First-principles data

B$_{3}$CsS$_{5}$ [No. 1], +3% uniaxial strain along [100], other dimensions held / MACE-MPA-0 (machine-learned potential) / energy relative to the unstrained structure: 3.892 meV per atom / uniaxial stress (+ tensile, − compressive): 1.644 GPa